Simulation summary

When BaCaMgSb2 (space group Cmc21) is calculated with r2SCAN and r2SCAN+rVV10, the refractive indices for light polarised (along a) is 3.040, the refractive indices for light polarised (along b) is 3.032 and the refractive indices for light polarised (along c) is 2.995. When wurtzite AlN is calculated with DFT (r2SCAN), the refractive indices for light polarised (across c) is 2.034 and the refractive indices for light polarised (along c) is 2.081. When it is measured, the refractive index is 2.2 (at 400 nm, in the basal plane, 300 K) and the refractive index is 2.216 (at 500 nm, along c, 298 K).